Computed values

At the OFR2 level, tetragonal HfCuGe (P4/nmm, No. 129) shows a N(E) within ~0.2 eV of EF of 0.331 states/eV per atom. According to DFT-LDA, 1T-NbSe2 (at 8 GPa) has a N(E) within ~0.2 eV of EF of 0.479 states/eV per atom and a Fermi velocity averaged over the Fermi surface of 5.927 10⁵ m/s.